1. magnesium zinc fluoride (MgZnF4) (Cmmm, orthorhombic), under uniaxial strain of +1.6% in the [010] direction, other dimensions fixed: LDA (remark: without LO-TO splitting) ω_max(Γ) 523 cm-1